1. HfSi3O8 in C2/m, on the lattice of GeSi3O8: PBEsol average electron effective mass 0.85 m₀
2. Na3NbO8 in I-42m, +2% biaxial strain in the (001) plane, other dimensions held: PBE average electron effective mass 2.45 m₀